GFN1-xTB (tight binding) run on ordered Si0.5Ge0.25Sn0.25 (P3m1), -1.5% [1-100] uniaxial strain finished: cell volume per atom = 24.4 A^3/atom
PET-MAD-S 1.6+D3(BJ) (machine-learned potential) run on LiSbS2 (P4/mmm) finished: cell volume per atom = 19.5 A^3/atom
SevenNet-0+D3(BJ) (machine-learned potential) run on Sc2AsPO8 (I-4m2), +1% uniaxial strain along [100] finished: cell volume per atom = 11.2 A^3/atom
MACE-MPA-0 (machine-learned potential) run on CoAgNi (P3m1), -1.5% uniaxial strain along [0001] finished: cell volume per atom = 13.3 A^3/atom